First-principles data

With r2SCAN with spin-orbit coupling, we obtain for tetragonal Ag₂SrSiS₄ [I4̄2m, no. 121] a VBM spin splitting (r2SCAN) of 0.000 meV, an α_R (VBM, r2SCAN) of 0.04 eV Å, a CB-edge spin splitting Δ_c from r2SCAN of 0.000 meV, a CBM Rashba splitting parameter calculated with r²SCAN of 0.03 eV Å and a valley splitting Δ_v of the valence band edge at the r²SCAN level of 0.000 meV.

With r2SCAN with spin-orbit coupling, we obtain for TlI7 [Pbam] a VBM spin splitting (r2SCAN) of 0.000 meV, an α_R (VBM, r2SCAN) of 0.00 eV Å, a CB-edge spin splitting Δ_c from r2SCAN of 0.000 meV, a CBM Rashba splitting parameter calculated with r²SCAN of 0.00 eV Å and a valley splitting Δ_v of the valence band edge at the r²SCAN level of 0.000 meV.

Calculations on cubic CsK₂P [Fm3̄m, no. 225] with r2SCAN with spin-orbit coupling yield a VBM spin splitting (r2SCAN) of 0.000 meV, an α_R (VBM, r2SCAN) of 0.00 eV Å, a CB-edge spin splitting Δ_c from r2SCAN of 0.000 meV, a CBM Rashba splitting parameter calculated with r²SCAN of 0.00 eV Å and a valley splitting Δ_v of the valence band edge at the r²SCAN level of 0.000 meV.

Calculations on thoreaulite (SnTa₂O₆) with r2SCAN with spin-orbit coupling yield a VBM spin splitting (r2SCAN) of 0.000 meV, an α_R (VBM, r2SCAN) of 0.00 eV Å, a CB-edge spin splitting Δ_c from r2SCAN of 0.000 meV, a CBM Rashba splitting parameter calculated with r²SCAN of 0.00 eV Å and a valley splitting Δ_v of the valence band edge at the r²SCAN level of 0.000 meV.